Calculated properties

When hafnium telluride (Hf3Te) (Pm-3n, no. 223) is calculated with r2SCAN, the energy of formation is -0.19 eV/atom.

We ran SevenNet-l3i5 (machine-learned potential) on intermetallic LaHf3 (P-6m2, no. 187) and found that its energy of formation is 0.11 eV/atom.

We ran r2SCAN on Bi4As2SeS3 (Cm) and found that its energy of formation is -0.28 eV/atom.

When Pb4STe3 (R-3m, no. 166) is calculated with LDA, the energy of formation is -0.42 eV/atom.

When intermetallic CaAu2Sn2 (P21/m, no. 11) is calculated with r2SCAN, the energy of formation is -0.50 eV/atom.

When HfTi2Pt4Bi4 (I-42m) is calculated with r2SCAN, the energy of formation is -0.63 eV/atom.

We ran LDA on intermetallic LiTiPtAl (F-43m, no. 216) and found that its energy of formation is -0.90 eV/atom.

We ran HSE06 on potassium phosphide (KP3) (I4/mcm, no. 140) (remark: doubtful: it includes the strain energy of another functional's geometry) and found that its energy of formation is 0.15 eV/atom.

When intermetallic Mo2IrNi (P4/mmm, no. 123) is calculated with PET-OMat-S (machine-learned potential), the energy of formation is -0.15 eV/atom.

We ran MS1 on TiV2Ir (F-43m) and found that its energy of formation is -0.55 eV/atom.

We ran optB86b-vdW on calcium yttrium tin oxide (CaY2SnO6) (R3, no. 146) (remark: doubtful: it includes the strain energy of another functional's geometry) and found that its energy of formation is -3.14 eV/atom.

When intermetallic Zr8Pd (I4/mmm, no. 139) is calculated with SG4, the energy of formation is -0.10 eV/atom.

We ran HSE06 on rubidium sodium gold oxide (Rb2NaAuO) (P4/mmm, no. 123) and found that its energy of formation is -0.69 eV/atom.

We ran LDA on intermetallic Ag5In (P-6m2, no. 187) and found that its energy of formation is 0.03 eV/atom.

When Ga3AlN2P2 (R3m, no. 160) is calculated with PBEsol, the energy of formation is -0.31 eV/atom.

When magnesium mercury cadmium sulfide (MgHgCdS3) (Imm2, no. 44) is calculated with r2SCAN, the energy of formation is -0.90 eV/atom.